First-principles data

cubic CaF2, +1% [111] uniaxial strain, lateral dimensions fixed
functional: hybrid DFT (HSE06)
mean distance to the closest neighbouring atom: 2.371 Å
minimum first-shell coordination distance d_min of Ca: 2.371 Å
longest center-to-vertex distance in the Ca coordination polyhedron: 2.388 Å

hexagonal-diamond Ge in No. 194, shear strain of +4.5% between the [0001] and [1-100] directions
functional: DFT (r2SCAN)
mean distance to the closest neighbouring atom: 2.441 Å
minimum first-shell coordination distance d_min of Ge: 2.439 Å
longest center-to-vertex distance in the Ge coordination polyhedron: 2.469 Å